Simulation summary

formula & symmetry & theory & result \\
\hline
BaMnF4 & Cmc21 & r²SCAN+U & net spin moment 0.0 μB per atom \\
Rb3Ti3P7S25 & P63 & r²SCAN+rVV10 & distance to the convex hull 0.0 meV/atom; atomisation energy per atom 3.93 eV/atom; crystal density 2.38 g/cc \\